Calculated properties

| Compound | Space group | System | Theory | Remark | Result |
|---|---|---|---|---|---|
| D024 TiPt$_3$ | #194 | - | AM05 | - | density of states within about 0.4 eV of the Fermi level 0.579 states/eV per atom |
| kotulskite (PdTe) | P63/mmc | Sn substituting for Te, 1 in 16 | HISS | - | density of states within about 0.4 eV of the Fermi level 0.391 states/eV per atom |
| CaAg$_2$Zn$_2$ | #139 | neutral Ca-site vacancy, 25-atom supercell | MS-B86bl | - | density of states within about 0.4 eV of the Fermi level 0.413 states/eV per atom |
| Ca$_2$Ir$_2$InSn$_3$ | #8 | neutral native Sn interstitial, 32-atom supercell | r²SCAN+rVV10 | - | density of states within about 0.4 eV of the Fermi level 0.331 states/eV per atom |
| Fe$_5$Ag$_2$Pt$_2$Ni | #25 | - | GAM | - | density of states within about 0.4 eV of the Fermi level 0.739 states/eV per atom; spin polarisation near the Fermi level -63.78 %; largest spin moment on one atom 3.059 μB |
| Ta4AlC3 | P63/mmc | Au substituting for Ta (6-fold site), 3.12% Au | r²SCAN-L | - | density of states within about 0.4 eV of the Fermi level 0.294 states/eV per atom |
| TaWS$_3$Se | #1 | In on the Ta site (next to 6 S), substitution level 1/4 | BEEF-vdW | doubtful: the cells may differ in a second way, such as a distortion that only some of them made, so their differences needn't come from the stated change | density of states within about 0.4 eV of the Fermi level 0.439 states/eV per atom |
| TaNbW$_2$S$_8$ | #156 | neutral interstitial Li, 36-atom supercell | r²SCAN+rVV10 | - | density of states within about 0.4 eV of the Fermi level 0.435 states/eV per atom |
| Pt$_5$Ag$_3$ | #65 | neutral Pt-site vacancy (site 3 of 3), 32-atom supercell | DFT (PBEsol) | - | density of states within about 0.4 eV of the Fermi level 0.847 states/eV per atom |
| SrMg$_2$PtIn | #107 | neutral Mg on the Pt site, 25-atom supercell | hybrid DFT (HSE06) | - | density of states within about 0.4 eV of the Fermi level 0.470 states/eV per atom |
| V$_6$IrGa | #200 | neutral Ga-site vacancy, 32-atom supercell | hybrid DFT (HSE06) | - | density of states within about 0.4 eV of the Fermi level 0.681 states/eV per atom |
| Ir$_4$CuGa$_3$ | #139 | neutral Cu on the Ga site (8-fold site), 32-atom supercell | hybrid DFT (HSE06) | - | density of states within about 0.4 eV of the Fermi level 0.287 states/eV per atom |
| TaWSe$_3$Te | #44 | neutral Se on the Te site, 24-atom supercell | hybrid DFT (HSE06) | - | density of states within about 0.4 eV of the Fermi level 0.324 states/eV per atom |
| CaTi$_2$O$_4$ | #63 | Na on the Ti site, x_Na = 12.5% | DFT (PBEsol) | - | density of states within about 0.4 eV of the Fermi level 0.335 states/eV per atom |
| Ba3NiSb2O9 | P-3m1 | neutral Cu interstitial, 30-atom cell | DFT (PBEsol) | doubtful: the moment doesn't fit the electron count, so bands are partly filled on this k-mesh | density of states within about 0.4 eV of the Fermi level 0.163 states/eV per atom; spin polarisation near the Fermi level -71.94 %; net spin moment of the cell 3.288 μB; largest spin moment on one atom 1.501 μB |
| ZrTaIr$_6$ | #123 | - | HISS | - | density of states within about 0.4 eV of the Fermi level 0.288 states/eV per atom |